WC predicts that TiAgZnAl (Pmmm) has a density of states within about 0.2 eV of the Fermi level of 0.680 states/eV per atom and a mean Fermi velocity of 3.860 10⁵ m/s.
LAK predicts that TaRuBi (F-43m) has an electron effective mass of 0.16 electron masses.
r²SCAN predicts that the potassium copper selenide KCu3Se2 (P-3m1, No. 164) has a mean lattice thermal conductivity at 300 K of 0.874 W/(m K), a lattice thermal conductivity across the c axis at 300 K of 1.015 W/(m K), a lattice thermal conductivity along the c axis at 300 K of 0.593 W/(m K) and a mean lattice thermal conductivity at 300 K with a single isotope of each element of 0.877 W/(m K).
GGA-PBEsol gives ordered ScTe0.5Se0.5 (P63/mmc, No. 194) an elastic constant C33 of 134.7 GPa, an elastic constant C44 of 73.62 GPa, a Poisson's ratio (Hill average) of 0.271, a longitudinal speed of sound in a polycrystal of 4.998 km/s, a transverse speed of sound in a polycrystal of 2.801 km/s and an elastic Debye temperature of 332.8 K.
SevenNet-l3i5 (machine-learned potential) gives LiLuZn (P-62m) an elastic constant C44 of 24.61 GPa, a Poisson's ratio (Hill average) of 0.346, a longitudinal speed of sound in a polycrystal of 3.312 km/s, a transverse speed of sound in a polycrystal of 1.607 km/s and an elastic Debye temperature of 197.7 K.
PBEsol+D3(BJ) gives the cadmium tin zinc telluride CdSnZn2Te4 (I-4, No. 82) (-1.5% [001] uniaxial strain) a volume of 33.1 Å³ per atom.
r²SCAN gives the lead cadmium tin sulfide PbCdSnS3 (P3m1, No. 156) a computed band gap of 0.55 eV.
GGA-PBEsol predicts that WMoRuCo intermetallic (Pmm2, No. 25) has a volume of 13.6 Å³ per atom.
HSE gives Ca2MgSe3 (P-3m1) a computed smallest direct gap of 3.672 eV.
r²SCAN gives Sr3InO (Pm-3m) a lowest optical phonon at the zone centre (negative if imaginary) of 86.35 cm⁻¹.
r2SCAN-L predicts that AuGeBi (P3m1, No. 156) has a computed band gap of 0.00 eV.
HSE06+BSE predicts that fergusonite yttrium niobate has a binding energy of the lowest direct exciton of 0.879 eV, an energy of the lowest bright exciton of 4.845 eV and a refractive index at 589 nm with excitons of 2.215.